Calculated properties

diffusion of silicon along the Σ3 (111)[1-10] symmetrical tilt grain boundary in body-centered cubic molybdenum by PBEsol (remark: the same calculation in r2SCAN missed its lab check) -> segregation energy from its most stable site in bulk Mo (negative if bound) -0.81 eV